Simulation summary

adsorbate-free Cu(111), reaction WCl4* → WCl3* + Cl* (further dissociation; following WCl5 → WCl4* + Cl*; the grafted W is bonded to seven Cu of the surface), A = 0.88 nm² per surface cell / transition-state theory on r2SCAN+rVV10 (remark: not checked against measurements) / log k (base 10, s⁻¹), 100 °C: 8.6 / log k (base 10, s⁻¹), 200 °C: 9.6 / log k (base 10, s⁻¹), 300 °C: 10.3 / log k (base 10, s⁻¹), 400 °C: 10.7
HfF$_{4}$(100) surface, ligand transfer F* + AlCl3 → Cl* + AlFCl2, which hands Cl to a top Hf atom (originally bonded to 6 F), surface area of 1.52 nm² per cell / transition-state theory on ωB97M-V//r2SCAN+rVV10 (remark: r2SCAN+rVV10 missed its lab check on barriers; the products lie above the transition state) / lg(k/s⁻¹) at 150 °C, reactant already adsorbed: 8.0 / lg(k/s⁻¹) at 250 °C, reactant already adsorbed: 8.7 / lg(k/s⁻¹) at 350 °C, reactant already adsorbed: 9.2
clean AlN(000-1)-2×2 with Al adatoms, reaction B(C2H5)3(g) → B(C2H5)2* + C2H5* (dissociative adsorption; B(C2H5)2 goes to the N rest atom and C2H5 to the Al adatom) at an adatom and the nearest rest atom (bare Al and bare N), 1.00 nm² cell / transition-state theory on ωB97M-V//r2SCAN+rVV10 (remark: r2SCAN+rVV10 missed its lab check on barriers) / common logarithm of the rate constant in s⁻¹ for the adsorbed reactant to cross the barrier at 1100 °C: 11.5 / common logarithm of the rate constant in s⁻¹ for the adsorbed reactant to cross the barrier at 1350 °C: 11.8 / common logarithm of the rate constant in s⁻¹ for the adsorbed reactant to cross the barrier at 1600 °C: 12.0
low-cristobalite SiO$_{2}$(101) carrying 4.9 single (Q³) SiOH groups per 100 Å², reaction O-H* + SiH2Me2 → O-SiHMe2* + H2 (first ligand exchange), in-plane supercell area of 1.63 nm² / transition-state theory on HSE06-D3(BJ)//r2SCAN+rVV10 with a ωB97M-V cluster correction (remark: r2SCAN+rVV10 missed its lab check on barriers) / lg(k/s⁻¹) for passage over the barrier from the adsorbed state at 300 °C: -2.5 / lg(k/s⁻¹) for passage over the barrier from the adsorbed state at 400 °C: -0.3
Ru(10$\bar{1}$0) with 1.1 Cl/nm² on the terrace, etch step *RuO3 + *Cl → RuO3Cl(g) (the Ru is an adatom, and takes Cl from the terrace), surface area of 0.92 nm² per cell / transition-state theory on r2SCAN+rVV10 (remark: not checked against measurements; r2SCAN+rVV10's magnetism here may be an artefact; the products lie above the transition state; the saddle may be that of another motion) / base-10 logarithm of the rate constant over the barrier, in s⁻¹, at 25 °C: 3.7 / base-10 logarithm of the rate constant over the barrier, in s⁻¹, at 250 °C: 7.5 / base-10 logarithm of the rate constant over the barrier, in s⁻¹, at 600 °C: 9.6
otherwise clean Si0.5Ge0.5(001)-2×1, strained to the lattice of Si (−2.0%), reaction OH* → O* + H* (decomposition of an adsorbed fragment; the group's H moves to a surface Si atom that is two bonds from its site, and its O atom bonds to a surface Ge atom that is bonded to its site) at the two atoms of one dimer (Si-OH and Si-H), 2.36 nm² cell / transition-state theory on rev-vdW-DF2//r2SCAN+rVV10 (remark: r2SCAN+rVV10 missed its lab check on barriers; one random arrangement of the alloy) / log k (base 10, s⁻¹), 400 °C: 3.2 / log k (base 10, s⁻¹), 600 °C: 5.4 / log k (base 10, s⁻¹), 800 °C: 6.7 / log k (base 10, s⁻¹), 1000 °C: 7.7
clean (11$\bar{2}$0) surface of InN, reaction Ga(CH3)3(g) → Ga(CH3)2* + CH3* (dissociative adsorption; Ga(CH3)2 goes to the N atom and CH3 to the In atom) at two bonded surface atoms (bare In and bare N), A = 1.40 nm² per surface cell / transition-state theory on rev-vdW-DF2//r2SCAN+rVV10 (remark: r2SCAN+rVV10 missed its lab check on barriers; a barrierless path may exist) / common logarithm of the rate constant in s⁻¹ for the adsorbed reactant to cross the barrier at 400 °C: 12.1 / common logarithm of the rate constant in s⁻¹ for the adsorbed reactant to cross the barrier at 550 °C: 12.3
Ge(111) with a single hydrogen atom chemisorbed on each first-layer germanium atom, etch step (*Ge)SiH2F + HF(g) + H2O(g) → *GeH + H2O(g) + SiH2F2(g) (HF breaking the last Si-Ge back bond, with H2O as the proton's relay), simulation cell of 1.25 nm² / transition-state theory on HSE06-D3(BJ)//r2SCAN+rVV10 with a CCSD(T) cluster correction (remark: r2SCAN+rVV10 missed its lab check on barriers) / log10 of the rate constant in s⁻¹ for passage from the adsorbed state through the TS at 25 °C: -4.4 / log10 of the rate constant in s⁻¹ for passage from the adsorbed state through the TS at 250 °C: 1.7 / log10 of the rate constant in s⁻¹ for passage from the adsorbed state through the TS at 600 °C: 4.9
pristine amorphous Al$_{2}$O$_{3}$, etch step *OH + *OH → *O + H2O(g) (H2O forming from OH and a neighbouring OH; once the site has reacted with 2 HCl), initial-state d(O–H) = 0.97 Å, d(O–Al) = 1.85, 1.88, 2.40 Å, broken bond 0.97 Å, 1.11 nm² surface cell / transition-state theory on RPBE//r2SCAN+rVV10 (remark: not checked against measurements; one patch of a glass that a learned potential made; the initial surface may have a lower form; the products lie above the transition state) / log10 of the first-order rate constant (s⁻¹) for crossing the reaction barrier at 25 °C: -8.1 / log10 of the first-order rate constant (s⁻¹) for crossing the reaction barrier at 250 °C: 1.1 / log10 of the first-order rate constant (s⁻¹) for crossing the reaction barrier at 600 °C: 6.0
hydroxylated rutile-SnO$_{2}$(110) carrying 4.7 terminal OH nm⁻² and 4.7 bridging OH nm⁻², reaction O-H* + Si2Cl6 → O-Si(SiCl3)Cl2* + HCl (first ligand exchange; SiCl3 = trichlorosilyl), A = 1.29 nm² per surface cell / transition-state theory on ωB97M-V//r2SCAN+rVV10 (remark: r2SCAN+rVV10 missed its lab check on barriers; a barrierless path may exist; sensitive to the slab's thickness) / common logarithm of the rate constant in s⁻¹ for the adsorbed reactant to cross the barrier at 300 °C: 8.9 / common logarithm of the rate constant in s⁻¹ for the adsorbed reactant to cross the barrier at 400 °C: 9.3
otherwise chlorine-terminated Ge(001) 2x1 surface, reaction Cl* + H* → HCl(g) (recombinative desorption) at the two atoms of one dimer (Ge-Cl and Sn-H), A = 2.56 nm² per surface cell / transition-state theory on RPBE//r2SCAN+rVV10 (remark: r2SCAN+rVV10 missed its lab check on barriers) / log k (base 10, s⁻¹), 300 °C: 3.1 / log k (base 10, s⁻¹), 400 °C: 4.6 / log k (base 10, s⁻¹), 500 °C: 5.7
GaN (10$\bar{1}$0) surface, otherwise clean, reaction OH* + H* → O* + H2(g) (elimination from an adsorbed fragment; the group's H leaves with the other site's H, and its O atom bonds to that site) at two bonded surface atoms (Ga-OH and N-H), A = 1.32 nm² per surface cell / transition-state theory on HSE06-D3(BJ)//r2SCAN+rVV10 (remark: not checked against measurements) / log k (base 10, s⁻¹), 700 °C: -11.7 / log k (base 10, s⁻¹), 900 °C: -7.6 / log k (base 10, s⁻¹), 1100 °C: -4.6